Calculated properties

ruthenium thermal ALD on Ru(10-11), metal precursor Ru(C5H4C2H5)2, co-reactant HCOOH (doses: 10 Pa for 2 s then 100 Pa for 10 s, with 5 s purges) was studied in a mean-field microkinetic model on optB88-vdW//rev-vdW-DF2 (worse than guessing on published processes) (remark: this model missed its lab check; the model has no sink for the precursor's carbon, so any that stays limits growth; self-limited growth, with solid C favoured; the cycles swing, perhaps falsely, and their mean is taken), where its net Ru growth per cycle (300 °C) equals 0.28 atoms/nm².